{"formula": "Hf4Ru3Ir", "sg": "I4/mmm", "xc": "r2SCAN+rVV10", "enthalpy of formation [eV atom⁻¹]": -0.88}
{"formula": "KSrRhH6", "sg": "F-43m", "xc": "GGA-PBEsol", "enthalpy of formation [eV atom⁻¹]": -0.53}
{"formula": "SbAsTe3", "sg": "C2/m", "xc": "OFR2", "remark": "doubtful: it includes the strain energy of another functional's geometry", "enthalpy of formation [eV atom⁻¹]": -0.05}
{"formula": "AuSbS2", "sg": "P-1", "xc": "HSE", "remark": "doubtful: it includes the strain energy of another functional's geometry", "enthalpy of formation [eV atom⁻¹]": -0.14}
{"formula": "WV3Se8", "sg": "Cm", "case": "2D form, 1 layer", "xc": "r2SCAN+rVV10", "remark": "doubtful: it includes the strain energy of another functional's geometry", "enthalpy of formation [eV atom⁻¹]": -0.70}
{"formula": "Y3SnTe2", "sg": "Immm", "xc": "GGA-PBEsol", "enthalpy of formation [eV atom⁻¹]": -1.26}
{"formula": "TiSnS4", "sg": "P21/c", "xc": "GGA-PBEsol", "enthalpy of formation [eV atom⁻¹]": -0.70}
{"formula": "PtNb2S4Se2", "sg": "C2/m", "xc": "HSE06+D3(BJ)", "enthalpy of formation [eV atom⁻¹]": -0.98}
{"formula": "Ca2Sc3Se6", "sg": "C2/m", "xc": "HSE", "enthalpy of formation [eV atom⁻¹]": -2.03}
{"formula": "ZrTi2Sn2S10", "sg": "C2/m", "case": "sheet, 1 layer", "xc": "MACE-MPA-0+D3(BJ) (machine-learned potential)", "enthalpy of formation [eV atom⁻¹]": -0.95}
{"formula": "Ag3Au5Sn", "sg": "Imm2", "xc": "MS-B86bl", "remark": "doubtful: it includes the strain energy of another functional's geometry", "enthalpy of formation [eV atom⁻¹]": -0.07}
{"formula": "SrPt2In2", "sg": "P21/m", "xc": "OFR2", "remark": "doubtful: it includes the strain energy of another functional's geometry", "enthalpy of formation [eV atom⁻¹]": -0.75}
{"formula": "Ba2MgAu", "sg": "R3m", "xc": "r²SCAN", "enthalpy of formation [eV atom⁻¹]": -0.41}
{"formula": "perovskite InCrO3", "xc": "r²SCAN", "remark": "not the ground state", "enthalpy of formation [eV atom⁻¹]": -2.09}
{"formula": "Sr4In3AuN4", "sg": "I4mm", "xc": "SevenNet-0 (machine-learned potential)", "enthalpy of formation [eV atom⁻¹]": -0.42}
{"formula": "Cd4Hg6Se4Te5S", "sg": "Pm", "xc": "PET-OMat-S (machine-learned potential)", "enthalpy of formation [eV atom⁻¹]": -0.31}
{"formula": "Mg2GaAl2", "sg": "P2/m", "xc": "PET-MAD-S 1.6 (machine-learned potential)", "remark": "doubtful", "enthalpy of formation [eV atom⁻¹]": -0.01}
{"formula": "Ba3In2Ge2", "sg": "Immm", "xc": "PET-OMat-S (machine-learned potential)", "enthalpy of formation [eV atom⁻¹]": -0.50}
{"formula": "MnPdS2", "sg": "R-3m", "xc": "HSE", "remark": "doubtful: it includes the strain energy of another functional's geometry", "enthalpy of formation [eV atom⁻¹]": -0.49}
{"formula": "Zr3Pt2NiAl3", "sg": "P-62m", "xc": "r²SCAN", "enthalpy of formation [eV atom⁻¹]": -1.00}
{"formula": "TiMoReS6", "sg": "Cm", "case": "sheet, 1 layer", "xc": "r2SCAN+D3(BJ)", "enthalpy of formation [eV atom⁻¹]": -1.01}
{"formula": "RbNaSe", "sg": "P4/nmm", "xc": "LAK", "remark": "doubtful: it includes the strain energy of another functional's geometry", "enthalpy of formation [eV atom⁻¹]": -1.29}
{"formula": "LaRhNiP2", "sg": "P4/nmm", "xc": "HSE", "remark": "doubtful: it includes the strain energy of another functional's geometry", "enthalpy of formation [eV atom⁻¹]": -1.22}
{"formula": "SrCa3Ge2S8", "sg": "C2", "xc": "GGA-PBEsol", "enthalpy of formation [eV atom⁻¹]": -1.39}